DFT results

Formula & System & Method & Remark & Result \\
\hline
amorphous In-Ga-Zn-O (In:Ga:Zn = 1:1:2) & Zn atom (bonded to 4 O; 2.84 Å from the defect) at an O vacancy with one H 3.4 Å away (charge -1; as H on metal; the missing O was bonded to 1 Ga and 3 Zn; the metals nearest to the vacant site are Zn at 1.5 Å, Ga at 1.6 Å, Zn at 2.8 Å, Zn at 3.3 Å and Zn at 3.4 Å) & r²SCAN & such values missed their lab check; a learned potential made the glass; metals trap two of the electrons, and in HSE06 such forms are almost never as stable as charge +1 & quadrupole coupling C_Q of ⁶⁷Zn 18.4 MHz; field-gradient asymmetry η 0.17 \\
amorphous Ga-Zn-O with Ga:Zn = 1:1 & Zn atom (bonded to 4 O at 1.91 to 2.11 Å), defect-free, quenched sample 6 & LAK on r²SCAN geometries & such values missed their lab check; a learned potential made the glass & quadrupole coupling C_Q of ⁶⁷Zn -15.4 MHz \\
amorphous In-Ga-Zn oxide (In:Ga:Zn = 1:3:6) & Zn atom (bonded to 4 O; 2.19 Å from the defect) at an O vacancy (charge +2; the missing O was bonded to 1 In and 3 Zn; nearest metals Zn at 2.2 Å, Zn at 2.2 Å, Zn at 2.3 Å, In at 2.4 Å and Zn at 3.0 Å) & LAK on r²SCAN geometries & such values missed their lab check; a learned potential made the glass; includes a lasting rearrangement of the glass & quadrupole coupling C_Q of ⁶⁷Zn 21.0 MHz \\
amorphous Ga-Zn-O with Ga:Zn = 1:2 & Zn atom (bonded to 4 O at 1.92 to 2.10 Å) (the higher in coupling of 2 such), defect-free, quenched sample 6 & r²SCAN with semicore states & such values missed their lab check; a learned potential made the glass & quadrupole coupling C_Q of ⁶⁷Zn 19.5 MHz \\
amorphous In-Zn-O with In:Zn = 1:2 & Zn atom (bonded to 4 O; 2.63 Å from the defect) at interstitial H (charge -1; as a hydroxyl; nearest metals Zn at 2.2 Å, In at 2.5 Å, Zn at 2.5 Å, Zn at 2.6 Å and Zn at 2.7 Å) & HSE06 on r²SCAN geometries & such values missed their lab check; a learned potential made the glass; it may ionize in a larger cell; metals trap two of the electrons, and in HSE06 such forms are almost never as stable as charge +1; includes a lasting rearrangement of the glass & quadrupole coupling C_Q of ⁶⁷Zn 22.8 MHz \\
amorphous In-Zn-O with In:Zn = 2:1 & Zn atom (bonded to 4 O; to 5 O without the defect; 2.50 Å from the defect) at an O vacancy (charge +2; the missing O was bonded to 2 In and 2 Zn; nearest metals Zn at 2.1 Å, In at 2.4 Å, Zn at 2.5 Å, In at 2.7 Å and In at 3.2 Å) & HSE06 on r²SCAN geometries & such values missed their lab check; a learned potential made the glass & quadrupole coupling C_Q of ⁶⁷Zn -18.8 MHz \\
amorphous In-Ga-Zn-O (In:Ga:Zn = 5:1:3) & Zn atom (bonded to 4 O; 2.48 Å from the defect) at an O vacancy holding two H (charge +2; as one H on metal and a hydroxyl; the missing O was bonded to 2 In, 1 Ga and 1 Zn; nearest metals In at 2.2 Å, Zn at 2.2 Å, In at 2.3 Å, Ga at 2.3 Å and In at 3.4 Å) & LAK on r²SCAN geometries & such values missed their lab check; a learned potential made the glass; the sign means little, as η is near 1 & quadrupole coupling C_Q of ⁶⁷Zn 28.4 MHz \\
amorphous In-Ga-Zn-O (In:Ga:Zn = 4:2:3) & Zn atom (bonded to 5 O; to 4 O without the defect; 3.79 Å from the defect) at an O vacancy with one H 2.7 Å away (charge -1; as H on metal; the missing O was bonded to 1 In, 1 Ga and 1 Zn; the metals nearest to the vacant site are Zn at 1.8 Å, In at 1.8 Å, In at 2.8 Å, In at 2.9 Å and Ga at 3.1 Å) & r²SCAN & such values missed their lab check; a learned potential made the glass; metals trap two of the electrons, and in HSE06 such forms are almost never as stable as charge +1 & quadrupole coupling C_Q of ⁶⁷Zn 13.8 MHz; field-gradient asymmetry η 0.35 \\
amorphous In-Zn-O with In:Zn = 1:1 & Zn atom (bonded to 4 O; 2.94 Å from the defect) at interstitial H (charge -1; as H on metal; nearest metals In at 1.8 Å, In at 2.7 Å, Zn at 2.9 Å, In at 2.9 Å and Zn at 3.5 Å) & HSE06 on r²SCAN geometries & such values missed their lab check; a learned potential made the glass; the structure isn't a minimum in HSE06; usually not the lowest form at this charge & quadrupole coupling C_Q of ⁶⁷Zn 24.4 MHz \\
amorphous In-Zn oxide (In:Zn = 1:3) & Zn atom (bonded to 4 O; 2.98 Å from the defect) at an O vacancy holding one H (charge +1; as H on metal; the missing O was bonded to 1 In and 3 Zn; nearest metals Zn at 1.8 Å, Zn at 2.0 Å, In at 2.4 Å, Zn at 2.5 Å and Zn at 3.0 Å) & LAK on r²SCAN geometries & such values missed their lab check; a learned potential made the glass & quadrupole coupling C_Q of ⁶⁷Zn -18.0 MHz \\
amorphous In-Ga-Zn-O (In:Ga:Zn = 4:1:1) & Zn atom (bonded to 4 O at 1.91 to 2.06 Å), defect-free, quenched sample 6 & r²SCAN with semicore states & such values missed their lab check; a learned potential made the glass & quadrupole coupling C_Q of ⁶⁷Zn -20.0 MHz \\
amorphous In-Ga-Zn-O (In:Ga:Zn = 2:1:2) & Zn atom (bonded to 4 O at 1.92 to 2.03 Å), defect-free, quenched sample 6 & r²SCAN with semicore states & such values missed their lab check; a learned potential made the glass & quadrupole coupling C_Q of ⁶⁷Zn -18.7 MHz \\
amorphous In-Zn-O with In:Zn = 5:1 & Zn atom (bonded to 4 O; 3.56 Å from the defect) at an O vacancy holding two H (charge 0; as two H on metals; the missing O was bonded to 2 In and 1 Zn; nearest metals Zn at 1.9 Å, In at 2.2 Å, In at 2.4 Å, Zn at 3.2 Å and In at 3.4 Å) & LAK on r²SCAN geometries & such values missed their lab check; a learned potential made the glass; the structure isn't a minimum in HSE06 & quadrupole coupling C_Q of ⁶⁷Zn -15.3 MHz \\
amorphous Ga-Zn-O with Ga:Zn = 2:1 & Zn atom (bonded to 4 O; 3.64 Å from the defect) at an O vacancy holding two H (charge +2; as one H on metal and a hydroxyl; the missing O was bonded to 2 Ga and 1 Zn; nearest metals Ga at 1.7 Å, Zn at 2.0 Å, Ga at 2.5 Å, Zn at 2.9 Å and Ga at 3.1 Å) & HSE06 on r²SCAN geometries & such values missed their lab check; a learned potential made the glass; includes a lasting rearrangement of the glass & quadrupole coupling C_Q of ⁶⁷Zn -21.6 MHz \\
InGaZnO4 quenched into the amorphous state at 3 K ps⁻¹ & Zn atom (bonded to 5 O; 3.91 Å from the defect) at an O vacancy holding one H (charge -1; as H on metal; the missing O was bonded to 2 Ga and 2 Zn; nearest metals Ga at 1.6 Å, Zn at 1.7 Å, Zn at 2.0 Å, Ga at 2.5 Å and Zn at 3.4 Å) & r²SCAN & such values missed their lab check; a learned potential made the glass; it may ionize in a larger cell; metals trap two of the electrons, and in HSE06 such forms are almost never as stable as charge +1 & quadrupole coupling C_Q of ⁶⁷Zn 16.0 MHz; field-gradient asymmetry η 0.85 \\
amorphous In-Zn-O with In:Zn = 1:5 & Zn atom (with a share of the trapped electrons; neighbours O at 1.86, 1.92 and 1.93 Å; nearest metal Zn at 2.81 Å; 3.41 Å from the defect) at an O vacancy (charge 0; the missing O was bonded to 4 Zn; nearest metals Zn at 1.6 Å, Zn at 1.7 Å, Zn at 1.8 Å, Zn at 2.0 Å and Zn at 3.4 Å) & LAK on r²SCAN geometries & such values missed their lab check; a learned potential made the glass & quadrupole coupling C_Q of ⁶⁷Zn 55.7 MHz; field-gradient asymmetry η 0.22 \\